Computed values

At the anisotropic Eliashberg theory in r²SCAN level, TaNb6Al (#25) shows a T_c (anisotropic Eliashberg, r2SCAN) of 4.5 K. According to GGA-PBEsol, Co2Cu (#71) has a phonon-limited resistivity along the most conductive direction at room temperature of 2.47 μΩ cm, an average phonon-limited current spin polarization of 92 %, a magnitude of the mean spin polarization P of the phonon-limited conductivity of 92 % and a maximum spin polarization of the phonon-limited current over all directions of 93 %. At the r²SCAN level, MnAg3 (#74) shows a modulus of rigidity (G) of 37 GPa and a Young's modulus E of 98 GPa. At the r²SCAN level, LaIrB (#14) shows a ρ(300 K) for 8 nm × 8 nm wire from r2SCAN of 90.3 μΩ cm.